Formula	Space group	Case	Method	Result	experimental value
Ta2AuLi	Pmmm	-	WC	DOS within ~0.2 eV of EF 0.870 states/eV per atom; mean Fermi velocity ⟨vF⟩ 4.174 10⁵ m/s	-
FeCo2Ni	P4/mmm	-	vdW-DF-C09	DOS within ~0.2 eV of EF 0.963 states/eV per atom; mean Fermi velocity ⟨vF⟩ 3.207 10⁵ m/s; spin polarisation near the Fermi level -60.81 %; max. atomic spin moment ms 2.688 Bohr magnetons	-
Li2AuGe	F-43m	-	GGA-PBEsol	DOS within ~0.2 eV of EF 0.255 states/eV per atom; mean Fermi velocity ⟨vF⟩ 9.757 10⁵ m/s; Voigt–Reuss–Hill shear modulus 35.81 GPa; E_Hill 92.16 GPa; elastic stiffness c11 90.31 GPa; elastic stiffness c12 62.88 GPa	-
LiPt	Pm-3m, no. 221	-	WC	DOS within ~0.2 eV of EF 0.360 states/eV per atom	-
SnSi2C3	P3m1, no. 156	-	optB88-vdW	DOS within ~0.2 eV of EF 0.308 states/eV per atom	-
MoFeGa2Ge2	P-4m2, no. 115	-	LDA	DOS within ~0.2 eV of EF 0.784 states/eV per atom; max. atomic spin moment ms 1.457 Bohr magnetons	-
ScNbGa4	F222, no. 22	-	GGA-PBEsol	DOS within ~0.2 eV of EF 0.713 states/eV per atom	-
Sb2TiAlO6	Pmm2, no. 25	external pressure of 2.5 GPa	GGA-PBEsol	DOS within ~0.2 eV of EF 0.204 states/eV per atom; spin polarisation near the Fermi level 50.18 %; max. atomic spin moment ms 0.505 Bohr magnetons	-
HgCdSeTe	Amm2	-	GGA-PBEsol	DOS within ~0.2 eV of EF 0.239 states/eV per atom; mean Fermi velocity ⟨vF⟩ 7.205 10⁵ m/s	-
fcc Au	-	-	WC	DOS within ~0.2 eV of EF 0.285 states/eV per atom; mean Fermi velocity ⟨vF⟩ 13.36 10⁵ m/s; Voigt–Reuss–Hill shear modulus 23.42 GPa; E_Hill 67.25 GPa; elastic stiffness c11 191.3 GPa; elastic stiffness c12 165.4 GPa	shear modulus = 28.2 GPa (polycrystal), Young's modulus = 74.5 GPa (electrodeposit), C11 = 186 GPa (fcc, single crystal, 298 K), C12 = 157 GPa (fcc)
NbAg	P4/mmm	-3% biaxial strain in the (001) plane	optB88-vdW	DOS within ~0.2 eV of EF 0.781 states/eV per atom; mean Fermi velocity ⟨vF⟩ 6.021 10⁵ m/s	-
Cu2NiAl	Fm-3m, no. 225	-	RPBE	DOS within ~0.2 eV of EF 0.409 states/eV per atom; mean Fermi velocity ⟨vF⟩ 7.935 10⁵ m/s	-